Computed values

gas-phase conversion of Ti(CH$_3$O)F$_3$ to Ti(CH$_3$O)$_2$F$_2$ via protonolysis by CH$_3$OH with release of HF
functional: ωB97M-V//ωB97X-D3(BJ)
ratio of the Eckart tunneling-corrected to the uncorrected rate constant for the highest TS at 100 °C: 1
ratio of the Eckart tunneling-corrected to the uncorrected rate constant for the highest TS at 200 °C: 1
ratio of the Eckart tunneling-corrected to the uncorrected rate constant for the highest TS at 300 °C: 1
ratio of the Eckart tunneling-corrected to the uncorrected rate constant for the highest TS at 400 °C: 1